First-principles data

| Compound | Symmetry | Theory | Average volume per atom [Å³/atom] |
|---|---|---|---|
| cubic H6PdRb2 | Fm-3m | LDA | 16 |